Crystal, Symmetry, System, experiment, Method, Remark, Result
Hf2Ti2C3N, R-3m, "neutral Hf vacancy, 32-atom cell, from the pure elements", -, DFT-PBEsol, -, ΔEf 8.76 eV
(1 1 0) Ag2CdGeSe2Te2 surface, "Fmm2, No. 42", 9.2 Å film, -, HISS+SOC, -, ionization potential (IP) 5.75 eV
D019 WIr3, P63/mmc, "(10-10) surface, 9.5 Å film", -, DFT-PBEsol, -, density of electronic states g(E) within roughly 0.2 eV on either side of the Fermi level 0.604 states/eV per atom
BaO5SrY2, "Cm, No. 8", -, -, DFT (r2SCAN), -, V/N 16.8 A^3/atom
(11-20) KP2RbZn2 surface, "P-3m1, No. 164", 4.0 Å film, -, DFT (r2SCAN), -, ionization potential (IP) 3.16 eV
Ge6SSe3Te2, P1, "neutral Ge-on-Se antisite (site 1 of 3), 36-atom cell, from the pure elements", -, DFT-PBEsol, -, ΔEf 1.49 eV
magnesium oxide, -, -, band gap = 7.8 eV (direct), DFT (LDA), -, theoretical widest gap in the density of states around EF 4.733 eV; theoretical occupied-unoccupied gap 4.733 eV
orthorhombic barium orthosilicate, -, "Ga substitutional on Si, 1 in 4", -, MS-PBEl, doubtful: it includes the strain energy of another functional's geometry, energy of substitution 5.95 eV
Au2Cu2PdZn2, "C2/m, No. 12", -, -, BEEF-vdW, -, density of electronic states g(E) within roughly 0.4 eV on either side of the Fermi level 0.299 states/eV per atom
Br3IO2Y4, "Cm, No. 8", -, -, r2SCAN+D3(BJ), -, V/N 26.5 A^3/atom
Ti4VIr3, I4/mmm, "(100) surface, 4.3 Å film", -, DFT-PBEsol, -, WF 4.35 eV
Ag4Al3, R3, "neutral Ag-on-Al antisite, 28-atom cell, Ag-rich", -, r2SCAN+rVV10, doubtful: it includes the strain energy of another functional's geometry, ΔEf -0.36 eV
ordered HgS0.5Te0.5, "P-4m2, No. 115", "Cl substitutional on Te, 1 in 8", -, DFT-PBEsol, -, energy of substitution -0.42 eV
Ir6Zn5Ge, Cmmm, -, -, PET-MAD-S 1.6 (machine-learned potential), without LO-TO splitting, highest-frequency Γ mode without LO–TO splitting 251 1/cm
(11-20) C2Hf2NTa surface, "P3m1, No. 156", 4.8 Å film, -, hybrid DFT (HSE06), -, density of electronic states g(E) within roughly 0.2 eV on either side of the Fermi level 0.296 states/eV per atom
(0 0 1) Hf2N3Y2 surface, "C2/m, No. 12", 10.9 Å film, -, DFT-PBEsol, -, surface energy γ 1.88 J m-2